Calculated properties

Compound & Case & Functional & Remark & Result \\
\hline
baddeleyite-type HfO2 & complex of C at the O position and a vacant O site (CO–VO), charge -1, spin 1/2, on the O site with 4 Hf at a mean 2.20 Å and the O site with 3 Hf at a mean 2.08 Å, about C1 symmetry, nucleus: Hf with 7 O at 2.05 to 2.26 Å, 3.37 Å from the atom with the most spin & r²SCAN on HSE06 geometries & - & net unpaired spin inside the atomic Voronoi polyhedron 0.006 electrons \\
P on Se's site in free-standing monolayer 2H-WSe2 & - & HSE & - & favored charge state with the Fermi energy at the gap centre -1 e; upper limit of the stable charge-state range 0.00 e; lower end of the range of stable charges -1 e \\
breaking of the Mo-O bond in a cluster model of MoO3, MoO2(OH)-OMoO2OH, on reaction with OH⁻ in the aqueous phase & hydrolytic pathway, 1 M etchant, 3 added explicit waters & B3LYP-D4/C-PCM & this method missed its lab check; the metal has fewer neighbors than in many solids, so may react far more easily than its film; the metal may hold too few waters; ωB97M-V's barriers on metals are below measured ones; forms with a further bridge, which can be much lower, were left out & G(top) − G(bottom) at 25 °C for the two points that set the ωB97M-V barrier 44.7 kJ/mol \\
gas-phase reaction Al(CH3CH(CH2)CH3)F2 → Al(CH3CH(CH2)CH3)F + F & - & a collision-limit estimate on r²SCAN-D4//PBE0-D3(BJ) with Lindemann falloff & not checked against measurements & common logarithm of an upper bound to k in s⁻¹ at 300 °C, N2 bath gas at 100 Pa -41.5 \\
amorphous Ga2O3 & O atom (bonded to 3 Ga; to 4 Ga without the defect; 3.96 Å from the defect) at an O vacancy holding one H (charge -1; as H on metal; the missing O was bonded to 3 Ga; nearest metals Ga at 1.1 Å, Ga at 1.6 Å, Ga at 2.5 Å, Ga at 3.1 Å and Ga at 3.4 Å) & LAK on r²SCAN geometries & such values missed their lab check; a learned potential made the glass; metals trap two of the electrons, and in HSE06 such forms are almost never as stable as charge +1 & ¹⁷O quadrupolar coupling constant C_Q 3.26 MHz \\
reaction CCH2CH2C* + O* → CCH2CHC* + OH* on the Ru(0001) surface & - & harmonic transition-state theory on r²SCAN+rVV10//rev-vdW-DF2 & the same calculation in rev-vdW-DF2 missed its lab check on barriers & log10(kf/s⁻¹) at 200 °C, per site at unit coverages -3.2; log10(kf/s⁻¹) at 300 °C, per site at unit coverages -0.4; log10(kf/s⁻¹) at 400 °C, per site at unit coverages 1.5; log10(k_rev/s⁻¹) at 300 °C, per site at unit coverages 3.5 \\
amorphous In-Ga-Zn oxide (In:Ga:Zn = 3:1:1) & O atom (bonded to 3 In and 1 Ga; 3.12 Å from the defect) at interstitial H (charge -1; as a hydroxyl; nearest metals In at 2.7 Å, In at 2.7 Å, In at 2.9 Å, In at 3.0 Å and Ga at 3.0 Å) & HSE06 on r²SCAN geometries & such values missed their lab check; a learned potential made the glass; metals trap two of the electrons, and in HSE06 such forms are almost never as stable as charge +1; the sign means little, as η is near 1 & ¹⁷O quadrupolar coupling constant C_Q -1.57 MHz \\
the gas-phase reaction ZrCp2Cl2 + HF → ZrCp2FCl + HCl & - & transition-state theory on CCSD(T)//PBE0-D3(BJ) & not checked against measurements; the barrier from the reactants' complex may be much higher & log10(k′/s⁻¹), with k′ the pseudo-first-order rate constant at 100 Pa co-reactant and 200 °C -0.1; log10(k′/s⁻¹), with k′ the pseudo-first-order rate constant at 100 Pa co-reactant and 300 °C 0.3; log10(k′/s⁻¹), with k′ the pseudo-first-order rate constant at 100 Pa co-reactant and 400 °C 0.5 \\